{"compound": "kyanite-type Al2GeO5", "space_group": "P-1", "method": "r²SCAN shifted to the HSE06 gap", "refractive index extrapolated to infinite wavelength": 1.74, "optical permittivity ε_opt": 3.01, "refractive index at 589 nm": 1.75, "Δn (long-wavelength limit)": 0.015, "birefringence at 589 nm": 0.015, "Abbe number": 69}
{"compound": "PaPdGeH", "space_group": "P3m1", "method": "r²SCAN shifted to the HSE06 gap with spin–orbit coupling", "refractive index extrapolated to infinite wavelength": 6.50, "optical permittivity ε_opt": 42.3, "refractive index at 589 nm": 3.78, "Δn (long-wavelength limit)": 1.233, "birefringence at 589 nm": 0.389, "direct absorption edge (α = 1 μm⁻¹) [eV]": 0.40}
{"compound": "La3YSc4O12", "space_group": "Pm", "method": "r²SCAN shifted to the HSE06 gap", "refractive index extrapolated to infinite wavelength": 2.03, "optical permittivity ε_opt": 4.12, "refractive index at 589 nm": 2.07, "Δn (long-wavelength limit)": 0.038, "birefringence at 589 nm": 0.041, "Abbe number": 42}
{"compound": "RbKGeS3", "space_group": "C2/m", "method": "r²SCAN+rVV10 shifted to the HSE06 gap", "refractive index extrapolated to infinite wavelength": 1.96, "optical permittivity ε_opt": 3.82, "refractive index at 589 nm": 2.02, "Δn (long-wavelength limit)": 0.105, "birefringence at 589 nm": 0.120, "Abbe number": 21}
{"compound": "AuInSnSe3", "space_group": "Cmcm", "method": "r²SCAN+rVV10 shifted to the HSE06 gap", "refractive index extrapolated to infinite wavelength": 3.66, "optical permittivity ε_opt": 13.4, "refractive index at 589 nm": 4.73, "Δn (long-wavelength limit)": 0.250, "birefringence at 589 nm": 0.568, "direct absorption edge (α = 1 μm⁻¹) [eV]": 0.80}
{"compound": "C13H17N7O", "space_group": "P-1", "method": "r²SCAN+rVV10 shifted to the HSE06 gap", "refractive index extrapolated to infinite wavelength": 1.78, "optical permittivity ε_opt": 3.16, "refractive index at 589 nm": 1.83, "Δn (long-wavelength limit)": 0.428, "birefringence at 589 nm": 0.493, "Abbe number": 20}
{"compound": "ZnNi2TeO6", "space_group": "Pnnm", "method": "r²SCAN+U shifted to the HSE06 gap", "refractive index extrapolated to infinite wavelength": 2.00, "optical permittivity ε_opt": 4.02, "refractive index at 589 nm": 2.05, "Δn (long-wavelength limit)": 0.052, "birefringence at 589 nm": 0.051, "Abbe number": 27}
{"compound": "Er(OH)2Br", "space_group": "P21/m", "method": "r²SCAN+rVV10 shifted to the HSE06 gap", "refractive index extrapolated to infinite wavelength": 1.89, "optical permittivity ε_opt": 3.56, "refractive index at 589 nm": 1.92, "Δn (long-wavelength limit)": 0.093, "birefringence at 589 nm": 0.098, "Abbe number": 43}